Computed values

Compound & Space group & Case & Theory & Work function [eV] \\
\hline
Zr₄TaWTc₄C₅ & Pma2, No. 28 & (100) surface & PBEsol & 4.16 \\
AgGaAl2 & R-3m & (10-14) surface & r2SCAN & 4.18 \\
ThC & C2/m, No. 12 & (100) surface & r2SCAN & 2.91 \\
CaPdSn & Pnma, No. 62 & (101) surface & r2SCAN & 3.03 \\
CaNi₂Si₂ & I4/mmm, No. 139 & (103) surface, NSP calculation & r2SCAN & 3.83 \\
SrP3 & C2/m & (111) surface & r2SCAN & 4.58 \\
Sc3GeSe2 & Immm & (010) surface & r2SCAN & 3.32 \\
Ti₃BO & Cmcm, No. 63 & (010) surface & r2SCAN & 3.92 \\